Relaxed structures from a DFT study of a neutral S atom on C's site in H-covered diamond(001)-2×1

They can include metastable forms and reference structures, such as a clean host or a free molecule. Learned potentials proposed many of the starting structures, and made any amorphous part.

A slab (C223H32S), relaxed in r2SCAN+rVV10 with the first 48 atoms held:
256
Lattice="10.0618 0 0 0 10.0618 0 0 0 25" pbc="T T F"
H 1.184 0 6
H 3.847 0 6
H 6.215 0 6
H 8.878 0 6
H 1.184 2.515 6
H 3.847 2.515 6
H 6.215 2.515 6
H 8.878 2.515 6
H 1.184 5.031 6
H 3.847 5.031 6
H 6.215 5.031 6
H 8.878 5.031 6
H 1.184 7.546 6
H 3.847 7.546 6
H 6.215 7.546 6
H 8.878 7.546 6
C 0.8 0 7.01
C 4.231 0 7.01
C 5.831 0 7.01
C 9.262 0 7.01
C 0.8 2.515 7.01
C 4.231 2.515 7.01
C 5.831 2.515 7.01
C 9.262 2.515 7.01
C 0.8 5.031 7.01
C 4.231 5.031 7.01
C 5.831 5.031 7.01
C 9.262 5.031 7.01
C 0.8 7.546 7.01
C 4.231 7.546 7.01
C 5.831 7.546 7.01
C 9.262 7.546 7.01
C 1.258 1.258 7.785
C 3.773 1.258 7.785
C 6.289 1.258 7.785
C 8.804 1.258 7.785
C 1.258 3.773 7.785
C 3.773 3.773 7.785
C 6.289 3.773 7.785
C 8.804 3.773 7.785
C 1.258 6.289 7.785
C 3.773 6.289 7.785
C 6.289 6.289 7.785
C 8.804 6.289 7.785
C 1.258 8.804 7.785
C 3.773 8.804 7.785
C 6.289 8.804 7.785
C 8.804 8.804 7.785
C 2.516 1.258 8.624
C 7.546 1.258 8.624
C 2.516 3.773 8.623
C 7.546 3.773 8.623
C 2.516 6.289 8.623
C 7.546 6.289 8.623
C 2.516 8.804 8.624
C 7.546 8.804 8.624
C 0 1.258 8.782
C 5.031 1.258 8.782
C 0 3.773 8.781
C 5.031 3.773 8.781
C 0 6.289 8.781
C 5.031 6.289 8.781
C 0 8.804 8.782
C 5.031 8.804 8.782
C 2.516 0 9.546
C 7.546 0 9.546
C 2.516 2.516 9.546
C 7.546 2.516 9.546
C 2.516 5.031 9.546
C 7.546 5.031 9.546
C 2.516 7.546 9.546
C 7.546 7.546 9.546
C 0 0 9.633
C 5.031 0 9.633
C 0 2.516 9.633
C 5.031 2.516 9.633
C 0 5.031 9.633
C 5.031 5.031 9.633
C 0 7.546 9.633
C 5.031 7.546 9.633
C 1.27 0 10.481
C 3.762 0 10.481
C 6.3 0 10.481
C 8.792 0 10.481
C 1.269 2.516 10.481
C 3.762 2.516 10.481
C 6.3 2.516 10.481
C 8.792 2.516 10.48
C 1.269 5.031 10.481
C 3.762 5.031 10.481
C 6.3 5.031 10.481
C 8.792 5.031 10.481
C 1.27 7.546 10.481
C 3.762 7.546 10.481
C 6.3 7.546 10.481
C 8.792 7.546 10.48
C 1.271 1.259 11.369
C 3.761 1.259 11.37
C 6.301 1.259 11.37
C 8.791 1.259 11.369
C 1.271 3.774 11.37
C 3.761 3.774 11.371
C 6.301 3.774 11.371
C 8.791 3.774 11.37
C 1.271 6.288 11.37
C 3.761 6.288 11.371
C 6.301 6.288 11.371
C 8.791 6.288 11.37
C 1.271 8.803 11.369
C 3.761 8.803 11.37
C 6.301 8.803 11.369
C 8.791 8.803 11.369
C 0 1.259 12.256
C 2.516 1.259 12.261
C 5.031 1.259 12.257
C 7.546 1.259 12.261
C 0 3.774 12.257
C 2.516 3.774 12.263
C 5.031 3.774 12.259
C 7.546 3.774 12.263
C 0 6.288 12.257
C 2.516 6.288 12.263
C 5.031 6.288 12.259
C 7.546 6.287 12.263
C 0 8.803 12.255
C 2.516 8.803 12.261
C 5.031 8.803 12.257
C 7.546 8.803 12.261
C 0 0 13.148
C 2.516 0.001 13.143
C 5.032 0.001 13.149
C 7.547 0.001 13.142
C 2.516 2.517 13.147
C 7.545 2.518 13.147
C 2.516 5.031 13.148
C 7.545 5.03 13.148
C 2.516 7.544 13.146
C 7.546 7.544 13.146
C 0 2.517 13.152
C 5.031 2.518 13.154
C 0 5.031 13.153
C 5.03 5.03 13.156
C 0 7.545 13.151
C 5.031 7.544 13.153
C 1.27 -0.001 14.032
C 3.76 0.002 14.034
C 6.306 0.001 14.033
C 8.791 0 14.035
C 1.273 2.516 14.039
C 3.759 2.518 14.042
C 6.301 2.518 14.042
C 8.789 2.517 14.038
C 1.273 5.031 14.04
C 3.759 5.03 14.045
C 6.301 5.03 14.045
C 8.789 5.031 14.039
C 1.272 7.546 14.037
C 3.76 7.544 14.04
C 6.302 7.544 14.04
C 8.79 7.546 14.037
C 1.27 1.255 14.921
C 3.761 1.259 14.926
C 6.304 1.259 14.924
C 8.791 1.257 14.924
C 1.273 3.775 14.932
C 3.758 3.776 14.939
C 6.298 3.777 14.94
C 8.79 3.774 14.929
C 1.271 6.288 14.929
C 3.76 6.284 14.936
C 6.3 6.283 14.937
C 8.79 6.289 14.928
C 1.27 8.805 14.921
C 3.76 8.806 14.921
C 6.306 8.806 14.92
C 8.791 8.805 14.924
C 5.037 8.808 15.75
C 0 1.257 15.761
C 5.038 1.26 15.762
C 0 3.773 15.766
C 5.023 3.774 15.789
C -0.001 6.289 15.766
C 5.028 6.284 15.784
C 0.001 8.805 15.762
C 2.509 1.253 15.861
C 7.549 1.256 15.868
C 2.518 3.772 15.883
C 7.545 3.774 15.877
C 2.515 6.292 15.877
C 7.547 6.29 15.875
C 2.512 8.807 15.862
C 7.549 8.806 15.867
C 0.001 0 16.613
C 5.036 0 16.602
C 0.001 2.514 16.614
C 5.024 2.522 16.633
C 10.06 5.032 16.617
C 0.001 7.548 16.615
C 5.036 7.559 16.603
C 5.023 5.012 16.672
C 7.549 0 16.794
C 2.515 2.502 16.792
C 7.552 2.509 16.793
C 2.504 5.035 16.819
C 7.55 5.036 16.803
C 2.515 7.557 16.79
C 7.549 7.551 16.795
C 2.514 10.059 16.788
C 1.17 0 17.604
C 6.201 0 17.598
C 8.895 0 17.604
C 1.169 2.512 17.604
C 3.848 2.457 17.572
C 6.212 2.505 17.616
C 8.896 2.513 17.605
C 1.161 5.033 17.611
C 6.209 5.035 17.639
C 8.894 5.033 17.61
C 1.169 7.549 17.607
C 8.895 7.549 17.606
C 3.867 7.583 17.58
C 6.204 7.558 17.597
C 3.866 10.053 17.587
C 3.831 5.115 17.661
C 4.207 1.232 18.387
C 5.838 1.246 18.413
C 0.814 1.257 18.416
C 9.252 1.256 18.416
C 0.812 3.77 18.416
C 9.254 3.771 18.417
C 0.81 6.292 18.42
C 5.84 6.322 18.423
C 9.249 6.292 18.419
C 4.212 6.377 18.409
C 0.813 8.806 18.416
C 4.219 8.817 18.397
C 5.843 8.811 18.407
C 9.251 8.806 18.416
C 6.018 3.747 18.47
S 4.188 3.81 18.95
H 3.772 1.238 19.395
H 6.251 1.235 19.427
H 1.246 1.258 19.421
H 8.821 1.255 19.422
H 6.565 3.745 19.416
H 1.245 3.767 19.421
H 8.834 3.769 19.427
H 1.241 6.29 19.426
H 6.245 6.339 19.438
H 8.818 6.294 19.425
H 3.791 6.425 19.414
H 1.242 8.807 19.422
H 3.781 8.812 19.4
H 6.268 8.81 19.416
H 8.821 8.807 19.422
H 4.654 4.873 19.93

A slab (C223H32S), relaxed in r2SCAN+rVV10 with the first 48 atoms held:
256
Lattice="10.0618 0 0 0 10.0618 0 0 0 25" pbc="T T F"
H 1.184 0 6
H 3.847 0 6
H 6.215 0 6
H 8.878 0 6
H 1.184 2.515 6
H 3.847 2.515 6
H 6.215 2.515 6
H 8.878 2.515 6
H 1.184 5.031 6
H 3.847 5.031 6
H 6.215 5.031 6
H 8.878 5.031 6
H 1.184 7.546 6
H 3.847 7.546 6
H 6.215 7.546 6
H 8.878 7.546 6
C 0.8 0 7.01
C 4.231 0 7.01
C 5.831 0 7.01
C 9.262 0 7.01
C 0.8 2.515 7.01
C 4.231 2.515 7.01
C 5.831 2.515 7.01
C 9.262 2.515 7.01
C 0.8 5.031 7.01
C 4.231 5.031 7.01
C 5.831 5.031 7.01
C 9.262 5.031 7.01
C 0.8 7.546 7.01
C 4.231 7.546 7.01
C 5.831 7.546 7.01
C 9.262 7.546 7.01
C 1.258 1.258 7.785
C 3.773 1.258 7.785
C 6.289 1.258 7.785
C 8.804 1.258 7.785
C 1.258 3.773 7.785
C 3.773 3.773 7.785
C 6.289 3.773 7.785
C 8.804 3.773 7.785
C 1.258 6.289 7.785
C 3.773 6.289 7.785
C 6.289 6.289 7.785
C 8.804 6.289 7.785
C 1.258 8.804 7.785
C 3.773 8.804 7.785
C 6.289 8.804 7.785
C 8.804 8.804 7.785
C 2.516 1.258 8.624
C 7.546 1.258 8.623
C 2.516 3.773 8.624
C 7.546 3.773 8.623
C 2.516 6.289 8.624
C 7.546 6.289 8.623
C 2.516 8.804 8.624
C 7.546 8.804 8.623
C 0.001 1.258 8.781
C 5.03 1.258 8.782
C 0.001 3.773 8.781
C 5.03 3.773 8.782
C 0.001 6.289 8.781
C 5.03 6.289 8.782
C 0.001 8.804 8.781
C 5.03 8.804 8.782
C 2.516 0 9.547
C 7.546 0 9.546
C 2.516 2.515 9.547
C 7.546 2.515 9.546
C 2.516 5.031 9.547
C 7.546 5.031 9.546
C 2.516 7.546 9.547
C 7.546 7.546 9.546
C 0.001 0 9.633
C 5.03 0 9.633
C 0.001 2.515 9.633
C 5.03 2.515 9.633
C 0.001 5.031 9.633
C 5.03 5.031 9.633
C 0.001 7.546 9.633
C 5.03 7.546 9.633
C 1.271 0 10.481
C 3.761 0 10.482
C 6.299 0 10.48
C 8.793 0 10.48
C 1.27 2.515 10.481
C 3.761 2.515 10.482
C 6.299 2.515 10.481
C 8.793 2.515 10.48
C 1.271 5.031 10.481
C 3.761 5.031 10.482
C 6.299 5.031 10.48
C 8.793 5.031 10.48
C 1.271 7.546 10.481
C 3.761 7.546 10.482
C 6.299 7.546 10.48
C 8.793 7.546 10.479
C 1.272 1.258 11.371
C 3.76 1.258 11.372
C 6.3 1.258 11.37
C 8.791 1.258 11.368
C 1.272 3.773 11.371
C 3.76 3.773 11.372
C 6.3 3.773 11.37
C 8.791 3.773 11.368
C 1.273 6.288 11.371
C 3.76 6.288 11.371
C 6.3 6.289 11.369
C 8.792 6.289 11.368
C 1.273 8.804 11.371
C 3.76 8.804 11.371
C 6.3 8.804 11.369
C 8.792 8.803 11.368
C 0.001 1.258 12.256
C 2.516 1.259 12.266
C 5.029 1.259 12.26
C 7.545 1.258 12.259
C 0.001 3.773 12.256
C 2.516 3.772 12.266
C 5.029 3.772 12.26
C 7.545 3.773 12.259
C 0.003 6.289 12.255
C 2.517 6.288 12.265
C 5.029 6.288 12.259
C 7.546 6.289 12.257
C 0.003 8.804 12.255
C 2.517 8.805 12.265
C 5.029 8.805 12.259
C 7.546 8.804 12.257
C 0 -0.001 13.149
C 7.542 2.515 13.143
C 0 5.032 13.149
C 7.545 5.033 13.139
C 7.548 7.546 13.14
C 7.545 10.06 13.139
C 2.517 0.002 13.151
C 5.029 0.002 13.155
C 2.516 2.515 13.153
C 5.028 2.515 13.158
C 10.061 2.515 13.15
C 2.517 5.029 13.151
C 5.029 5.029 13.155
C 0.005 7.546 13.15
C 2.519 7.546 13.15
C 5.03 7.546 13.153
C 1.272 -0.001 14.04
C 3.758 0.005 14.05
C 6.303 0 14.033
C 1.271 2.515 14.042
C 6.299 2.515 14.04
C 8.786 2.515 14.031
C 1.272 5.032 14.04
C 3.758 5.026 14.05
C 6.303 5.031 14.033
C 8.788 5.033 14.029
C 1.279 7.546 14.044
C 3.761 7.546 14.046
C 6.303 7.546 14.034
C 8.794 7.546 14.03
C 8.788 10.06 14.029
C 3.757 2.515 14.053
C 1.261 1.253 14.929
C 3.759 1.266 14.95
C 6.298 1.253 14.925
C 8.782 1.254 14.915
C 1.261 3.778 14.929
C 3.759 3.765 14.95
C 6.298 3.778 14.926
C 8.782 3.777 14.915
C 1.277 6.286 14.933
C 3.764 6.284 14.936
C 6.307 6.287 14.919
C 8.795 6.291 14.916
C 1.277 8.807 14.933
C 3.764 8.809 14.936
C 6.307 8.806 14.919
C 8.795 8.802 14.916
C 5.03 1.271 15.792
C 10.043 1.254 15.755
C 5.03 3.76 15.792
C 10.043 3.777 15.755
C 0.003 6.29 15.762
C 5.04 6.284 15.765
C 0.003 8.803 15.762
C 5.04 8.809 15.765
C 2.507 1.257 15.892
C 7.541 1.255 15.86
C 2.507 3.774 15.892
C 7.541 3.776 15.86
C 2.524 6.284 15.889
C 7.555 6.292 15.854
C 2.524 8.809 15.889
C 7.555 8.801 15.854
C 5.048 0.005 16.629
C 5.071 2.515 16.631
C 9.998 2.515 16.597
C 5.048 5.026 16.629
C 10.057 5.033 16.611
C 0.005 7.546 16.614
C 5.048 7.546 16.603
C 10.057 10.059 16.611
C 2.521 0.009 16.833
C 2.359 2.515 16.768
C 7.533 2.515 16.788
C 2.521 5.021 16.833
C 7.557 5.042 16.775
C 2.525 7.546 16.808
C 7.559 7.546 16.779
C 7.557 10.051 16.775
C 1.155 0.004 17.617
C 1.061 2.515 17.568
C 6.194 2.515 17.592
C 8.847 2.515 17.592
C 1.155 5.026 17.617
C 6.239 5.045 17.589
C 8.884 5.038 17.592
C 1.17 7.546 17.615
C 3.888 7.546 17.594
C 6.225 7.546 17.587
C 8.895 7.546 17.597
C 6.239 10.048 17.589
C 8.884 10.055 17.592
C 3.907 5.055 17.651
C 3.907 10.038 17.651
S 3.476 2.516 18.28
C 5.942 1.231 18.427
C 0.758 1.265 18.406
C 9.212 1.253 18.401
C 0.758 3.766 18.406
C 5.943 3.8 18.427
C 9.212 3.778 18.401
C 0.802 6.287 18.423
C 4.252 6.325 18.411
C 5.881 6.303 18.403
C 9.241 6.29 18.41
C 0.802 8.806 18.423
C 4.252 8.768 18.411
C 5.881 8.79 18.403
C 9.241 8.802 18.41
C 4.411 1.065 18.659
C 4.411 3.966 18.659
H 6.478 1.238 19.383
H 8.782 1.246 19.408
H 1.195 1.31 19.406
H 1.195 3.721 19.406
H 6.478 3.793 19.383
H 8.782 3.785 19.408
H 1.224 6.283 19.433
H 3.827 6.347 19.42
H 6.316 6.308 19.408
H 8.804 6.29 19.414
H 3.827 8.746 19.42
H 1.224 8.809 19.433
H 6.316 8.784 19.408
H 8.804 8.802 19.414
H 4.153 0.796 19.688
H 4.153 4.235 19.688

A slab (C223H32S), relaxed in r2SCAN+rVV10 with the first 48 atoms held:
256
Lattice="10.0618 0 0 0 10.0618 0 0 0 25" pbc="T T F"
H 1.184 0 6
H 3.847 0 6
H 6.215 0 6
H 8.878 0 6
H 1.184 2.515 6
H 3.847 2.515 6
H 6.215 2.515 6
H 8.878 2.515 6
H 1.184 5.031 6
H 3.847 5.031 6
H 6.215 5.031 6
H 8.878 5.031 6
H 1.184 7.546 6
H 3.847 7.546 6
H 6.215 7.546 6
H 8.878 7.546 6
C 0.8 0 7.01
C 4.231 0 7.01
C 5.831 0 7.01
C 9.262 0 7.01
C 0.8 2.515 7.01
C 4.231 2.515 7.01
C 5.831 2.515 7.01
C 9.262 2.515 7.01
C 0.8 5.031 7.01
C 4.231 5.031 7.01
C 5.831 5.031 7.01
C 9.262 5.031 7.01
C 0.8 7.546 7.01
C 4.231 7.546 7.01
C 5.831 7.546 7.01
C 9.262 7.546 7.01
C 1.258 1.258 7.785
C 3.773 1.258 7.785
C 6.289 1.258 7.785
C 8.804 1.258 7.785
C 1.258 3.773 7.785
C 3.773 3.773 7.785
C 6.289 3.773 7.785
C 8.804 3.773 7.785
C 1.258 6.289 7.785
C 3.773 6.289 7.785
C 6.289 6.289 7.785
C 8.804 6.289 7.785
C 1.258 8.804 7.785
C 3.773 8.804 7.785
C 6.289 8.804 7.785
C 8.804 8.804 7.785
C 2.515 1.258 8.624
C 7.546 1.258 8.623
C 2.515 3.773 8.624
C 7.546 3.773 8.623
C 2.515 6.289 8.624
C 7.546 6.289 8.623
C 2.515 8.804 8.624
C 7.546 8.804 8.623
C 0.001 1.258 8.782
C 5.03 1.258 8.782
C 0.001 3.773 8.782
C 5.03 3.773 8.782
C 0.001 6.289 8.781
C 5.03 6.289 8.781
C 0.001 8.804 8.781
C 5.03 8.804 8.781
C 2.515 0 9.547
C 7.546 0 9.546
C 2.515 2.515 9.547
C 7.546 2.515 9.546
C 2.515 5.03 9.547
C 7.546 5.03 9.546
C 2.515 7.547 9.546
C 7.546 7.547 9.545
C 0.001 0 9.633
C 5.03 0 9.633
C 0.001 2.515 9.634
C 5.03 2.515 9.634
C 0.001 5.03 9.633
C 5.03 5.03 9.633
C 0.001 7.547 9.632
C 5.03 7.547 9.632
C 1.271 0 10.483
C 3.76 0 10.483
C 6.299 0 10.48
C 8.794 0 10.48
C 1.271 2.515 10.483
C 3.76 2.515 10.483
C 6.299 2.515 10.48
C 8.794 2.515 10.48
C 1.271 5.03 10.482
C 3.76 5.03 10.482
C 6.299 5.031 10.479
C 8.794 5.031 10.479
C 1.271 7.546 10.481
C 3.76 7.546 10.481
C 6.299 7.547 10.478
C 8.794 7.547 10.478
C 1.272 1.258 11.374
C 3.759 1.258 11.374
C 6.3 1.258 11.37
C 8.793 1.258 11.37
C 1.272 3.772 11.373
C 3.759 3.772 11.373
C 6.3 3.772 11.369
C 8.793 3.772 11.369
C 1.272 6.288 11.37
C 3.759 6.288 11.37
C 6.3 6.29 11.365
C 8.792 6.29 11.365
C 1.272 8.804 11.371
C 3.759 8.804 11.371
C 6.3 8.804 11.368
C 8.793 8.804 11.368
C 0.004 1.258 12.26
C 2.515 1.258 12.271
C 5.027 1.258 12.26
C 7.546 1.258 12.259
C 0.004 3.773 12.258
C 2.515 3.772 12.269
C 5.027 3.773 12.258
C 7.546 3.774 12.257
C 0.002 6.289 12.253
C 2.515 6.287 12.265
C 5.029 6.289 12.253
C 7.546 6.29 12.254
C 0.003 8.803 12.256
C 2.515 8.804 12.268
C 5.028 8.803 12.256
C 7.546 8.804 12.257
C 7.546 -0.001 13.139
C 7.546 2.516 13.14
C 0.002 5.034 13.147
C 5.029 5.034 13.147
C 7.546 5.034 13.136
C 0.003 7.545 13.149
C 5.028 7.545 13.149
C 7.546 7.546 13.137
C 2.515 0.001 13.156
C 0.005 2.515 13.157
C 2.515 2.515 13.161
C 5.026 2.515 13.157
C 2.515 5.029 13.153
C 2.515 7.544 13.152
C 0.002 10.06 13.153
C 5.029 10.06 13.153
C 6.301 2.517 14.032
C 8.792 2.517 14.032
C 1.267 5.032 14.042
C 3.764 5.032 14.042
C 6.301 5.035 14.026
C 8.791 5.035 14.026
C 1.272 7.543 14.045
C 3.759 7.543 14.045
C 6.3 7.545 14.027
C 8.793 7.545 14.027
C 6.301 10.06 14.03
C 8.792 10.06 14.03
C 1.277 2.517 14.059
C 3.754 2.517 14.059
C 1.271 10.057 14.05
C 3.76 10.057 14.05
C 6.304 1.255 14.916
C 8.789 1.255 14.916
C 1.274 3.778 14.949
C 3.757 3.778 14.949
C 6.303 3.781 14.912
C 8.79 3.781 14.912
C 1.272 6.285 14.938
C 3.759 6.285 14.938
C 6.301 6.291 14.914
C 8.792 6.291 14.914
C 1.271 8.796 14.938
C 3.76 8.796 14.938
C 6.301 8.799 14.914
C 8.792 8.799 14.914
C 1.266 1.256 14.951
C 3.765 1.256 14.951
C 5.051 1.259 15.779
C 7.546 1.253 15.845
C 10.042 1.259 15.779
C 5.046 3.78 15.771
C 7.546 3.784 15.842
C 10.047 3.78 15.771
C 5.035 6.288 15.765
C 7.546 6.295 15.845
C 10.058 6.288 15.765
C 5.037 8.801 15.766
C 7.546 8.795 15.843
C 10.056 8.801 15.766
C 2.515 1.15 15.879
C 2.515 3.832 15.863
C 2.515 6.286 15.902
C 2.515 8.77 15.895
C 5.117 2.529 16.625
C 9.976 2.529 16.625
C 5.048 5.032 16.621
C 10.045 5.032 16.621
C 5.038 7.544 16.616
C 10.055 7.544 16.616
C 5.054 10.057 16.623
C 10.038 10.057 16.623
C 7.546 2.524 16.755
C 2.515 5.017 16.823
C 7.546 5.051 16.762
C 2.515 7.533 16.82
C 7.546 7.544 16.773
C 2.515 10.003 16.835
C 7.546 10.04 16.757
S 2.515 2.242 17.292
C 6.292 2.523 17.588
C 8.801 2.523 17.588
C 1.127 5.022 17.636
C 3.904 5.022 17.636
C 6.239 5.048 17.586
C 8.853 5.048 17.586
C 1.151 7.543 17.621
C 3.88 7.543 17.621
C 6.217 7.544 17.591
C 8.876 7.544 17.591
C 6.247 10.042 17.58
C 8.846 10.042 17.58
C 1.115 10.059 17.643
C 3.916 10.059 17.643
C 0.896 2.536 17.729
C 4.135 2.536 17.729
C 5.987 1.235 18.406
C 9.106 1.235 18.406
C 5.972 3.801 18.417
C 9.121 3.801 18.417
C 0.778 6.289 18.428
C 4.253 6.289 18.428
C 5.878 6.295 18.407
C 9.214 6.295 18.407
C 0.767 8.798 18.434
C 4.264 8.798 18.434
C 5.886 8.794 18.407
C 9.207 8.794 18.407
C 0.613 1.245 18.492
C 4.418 1.245 18.492
C 0.66 3.801 18.485
C 4.371 3.801 18.485
H 6.478 1.221 19.382
H 8.615 1.221 19.382
H 6.451 3.817 19.399
H 8.642 3.817 19.399
H 1.194 6.292 19.442
H 3.837 6.292 19.442
H 6.322 6.297 19.408
H 8.771 6.297 19.408
H 1.184 8.798 19.446
H 3.847 8.798 19.446
H 6.334 8.791 19.406
H 8.759 8.791 19.406
H 1.035 1.257 19.497
H 3.996 1.257 19.497
H 1.079 3.782 19.496
H 3.952 3.782 19.496

A slab (C223H32S), relaxed in r2SCAN+rVV10 with the first 48 atoms held:
256
Lattice="10.0618 0 0 0 10.0618 0 0 0 25" pbc="T T F"
H 1.184 0 6
H 3.847 0 6
H 6.215 0 6
H 8.878 0 6
H 1.184 2.515 6
H 3.847 2.515 6
H 6.215 2.515 6
H 8.878 2.515 6
H 1.184 5.031 6
H 3.847 5.031 6
H 6.215 5.031 6
H 8.878 5.031 6
H 1.184 7.546 6
H 3.847 7.546 6
H 6.215 7.546 6
H 8.878 7.546 6
C 0.8 0 7.01
C 4.231 0 7.01
C 5.831 0 7.01
C 9.262 0 7.01
C 0.8 2.515 7.01
C 4.231 2.515 7.01
C 5.831 2.515 7.01
C 9.262 2.515 7.01
C 0.8 5.031 7.01
C 4.231 5.031 7.01
C 5.831 5.031 7.01
C 9.262 5.031 7.01
C 0.8 7.546 7.01
C 4.231 7.546 7.01
C 5.831 7.546 7.01
C 9.262 7.546 7.01
C 1.258 1.258 7.785
C 3.773 1.258 7.785
C 6.289 1.258 7.785
C 8.804 1.258 7.785
C 1.258 3.773 7.785
C 3.773 3.773 7.785
C 6.289 3.773 7.785
C 8.804 3.773 7.785
C 1.258 6.289 7.785
C 3.773 6.289 7.785
C 6.289 6.289 7.785
C 8.804 6.289 7.785
C 1.258 8.804 7.785
C 3.773 8.804 7.785
C 6.289 8.804 7.785
C 8.804 8.804 7.785
C 2.516 1.258 8.624
C 7.546 1.257 8.623
C 2.516 3.773 8.623
C 7.546 3.773 8.623
C 2.516 6.289 8.623
C 7.546 6.289 8.623
C 2.516 8.805 8.623
C 7.546 8.805 8.623
C 0 1.258 8.782
C 5.031 1.257 8.782
C 0 3.773 8.782
C 5.031 3.773 8.782
C 0 6.289 8.781
C 5.031 6.289 8.782
C 0 8.805 8.781
C 5.031 8.804 8.782
C 2.517 0 9.547
C 7.546 0 9.547
C 2.516 2.515 9.547
C 7.546 2.514 9.547
C 2.516 5.031 9.546
C 7.545 5.03 9.546
C 2.516 7.548 9.546
C 7.545 7.548 9.545
C 0.001 0 9.634
C 5.032 0 9.634
C 0 2.515 9.633
C 5.031 2.514 9.634
C -0.001 5.031 9.632
C 5.031 5.03 9.633
C 0 7.548 9.632
C 5.031 7.547 9.633
C 1.271 0.001 10.482
C 3.763 0 10.483
C 8.792 0 10.481
C 1.27 2.515 10.48
C 3.762 2.514 10.482
C 6.3 2.513 10.482
C 8.791 2.514 10.48
C 1.269 5.032 10.478
C 3.762 5.031 10.481
C 6.299 5.029 10.482
C 8.79 5.031 10.479
C 1.271 7.549 10.479
C 3.763 7.547 10.481
C 6.3 7.546 10.481
C 8.789 7.549 10.478
C 6.3 10.061 10.482
C 1.273 1.257 11.371
C 3.762 1.256 11.373
C 6.302 1.255 11.373
C 8.791 1.256 11.371
C 1.27 3.773 11.367
C 3.76 3.772 11.37
C 6.3 3.769 11.372
C 8.788 3.771 11.368
C 1.269 6.293 11.364
C 3.761 6.29 11.368
C 6.3 6.288 11.369
C 8.785 6.294 11.363
C 1.275 8.806 11.372
C 3.764 8.804 11.373
C 6.303 8.803 11.372
C 8.792 8.806 11.371
C 10.058 3.777 12.248
C 10.052 6.3 12.24
C 0.002 1.258 12.256
C 2.519 1.257 12.266
C 5.032 1.254 12.263
C 7.547 1.254 12.266
C 2.515 3.774 12.26
C 5.03 3.769 12.261
C 7.543 3.768 12.265
C 2.517 6.293 12.258
C 5.032 6.287 12.257
C 7.542 6.285 12.262
C 0.005 8.809 12.258
C 2.521 8.806 12.268
C 5.035 8.801 12.261
C 7.548 8.802 12.265
C 2.516 2.515 13.148
C 10.061 2.514 13.146
C 2.508 5.038 13.134
C 7.537 5.023 13.149
C 10.044 5.051 13.122
C 7.547 7.541 13.146
C 0.002 7.553 13.146
C 0.01 0.004 13.157
C 2.527 0.003 13.157
C 5.03 2.509 13.161
C 7.544 2.508 13.152
C 5.028 5.028 13.15
C 2.52 7.549 13.15
C 5.033 7.542 13.155
C 5.039 10.056 13.159
C 7.552 10.058 13.152
C 1.269 2.529 14.03
C 8.792 2.511 14.038
C 3.762 5.031 14.032
C 6.29 5.013 14.048
C 8.783 5.031 14.029
C 1.233 5.064 13.989
C 3.766 7.542 14.048
C 6.303 7.533 14.041
C 8.796 7.544 14.032
C 1.276 7.558 14.039
C 6.309 10.05 14.049
C 8.803 10.059 14.04
C 1.289 0.011 14.053
C 3.758 2.511 14.05
C 6.298 2.5 14.053
C 3.778 10.055 14.053
C 6.314 1.241 14.947
C 8.808 1.253 14.93
C 6.281 3.744 14.95
C 1.22 3.827 14.854
C 3.734 3.778 14.919
C 8.779 3.77 14.922
C 1.262 6.304 14.913
C 3.76 6.279 14.934
C 6.298 6.268 14.932
C 8.79 6.286 14.918
C 1.288 8.815 14.942
C 3.777 8.797 14.947
C 6.313 8.786 14.932
C 8.806 8.796 14.923
C 3.791 1.247 14.955
C 1.294 1.279 14.952
C 2.408 3.907 15.705
C 5.056 1.224 15.821
C 0.021 1.263 15.782
C 5 3.723 15.825
C 10.046 3.786 15.755
C 5.029 6.251 15.78
C 10.059 6.294 15.758
C 0.016 8.807 15.77
C 5.051 8.775 15.784
C 2.577 1.225 15.894
C 7.57 1.237 15.869
C 7.541 3.758 15.868
C 2.509 6.307 15.872
C 7.55 6.274 15.861
C 2.541 8.807 15.905
C 7.568 8.78 15.859
C 0.023 0.002 16.627
C 10.054 2.525 16.63
C 5.028 4.975 16.65
C 10.048 5.036 16.611
C 0.008 7.548 16.615
C 5.045 7.504 16.624
C 5.073 2.441 16.734
C 5.077 10.02 16.658
C 7.571 2.495 16.79
C 7.547 5.022 16.784
C 2.49 5.052 16.773
C 2.528 7.545 16.812
C 7.56 7.521 16.787
C 7.585 10.021 16.779
C 2.563 0.002 16.865
S 2.638 2.691 17.012
C 1.18 0.007 17.641
C 6.299 2.459 17.65
C 8.877 2.514 17.605
C 3.87 4.945 17.643
C 1.144 5.033 17.606
C 6.228 4.993 17.608
C 8.874 5.037 17.596
C 1.174 7.545 17.613
C 3.886 7.495 17.621
C 6.225 7.494 17.602
C 8.899 7.542 17.601
C 6.29 9.99 17.608
C 8.906 10.048 17.599
C 1.06 2.534 17.72
C 3.96 10.004 17.7
C 4.082 2.326 18.006
C 9.213 1.246 18.423
C 9.192 3.791 18.422
C 4.234 6.229 18.43
C 5.866 6.24 18.419
C 0.803 6.289 18.416
C 9.241 6.291 18.412
C 4.28 8.722 18.447
C 5.908 8.731 18.422
C 0.815 8.798 18.431
C 9.254 8.797 18.416
C 6.061 1.145 18.473
C 0.761 1.248 18.473
C 5.977 3.739 18.461
C 0.73 3.807 18.472
C 4.395 3.695 18.601
C 4.493 1.088 18.652
H 6.617 1.117 19.415
H 8.76 1.24 19.417
H 6.49 3.78 19.426
H 8.728 3.797 19.412
H 6.3 6.247 19.424
H 1.233 6.279 19.423
H 3.819 6.255 19.443
H 8.806 6.295 19.417
H 6.352 8.717 19.423
H 1.237 8.784 19.441
H 8.814 8.801 19.419
H 1.173 1.244 19.486
H 1.156 3.825 19.478
H 3.871 8.71 19.462
H 4.039 3.821 19.63
H 4.146 0.983 19.684
